DFT results

Within DFT-PBE, Hf3CoNiSi3 (space group Amm2) is found to have a density of states within about 0.4 eV of the Fermi energy of 0.604 states/eV per atom. iron (Fe) (space group I4/mmm) (uniaxial strain ε = +0.8% along [100]) was studied in DFT-PBEsol, where its computed band gap equals 0.00 eV. Measurements on unstrained Fe (Im-3m) find a band gap of 0 eV (a metal, no gap). Within DFT (LDA), Pb2GeSi (space group C222) (remark: doubtful: it includes the strain energy of another functional's geometry) is found to have an enthalpy of formation of 0.37 eV per atom. Within DFT-PBE, Ni₁₀In₂Al₃ (space group Pnnm) is found to have a lattice constant a of 8.712 angstrom, a b-axis length of 15.62 angstrom and a c of 2.765 angstrom. Within bond-order (force field), CdZnTe₂ (space group P3m1) ((0001) in-plane biaxial strain of +3%, no out-of-plane cell relaxation) is found to have a strain-induced change in total energy of 17.77 meV/atom and an average in-plane stress (tensile positive) of 2.858 GPa. Cu₂Cd₂N (space group P4/mmm) (pressurized to 6 GPa) was studied in LAK, where its density of states within about 0.2 eV of the Fermi energy equals 0.356 states/eV per atom. Ba₃InFeO₆ (space group R3̄c) was studied in PBE+U, where its enthalpy of formation equals -2.52 eV per atom. EuBi₂Al₂O₇ (space group R32) was studied in PBE+U, where its net magnetization equals 0.58 Bohr magnetons per atom.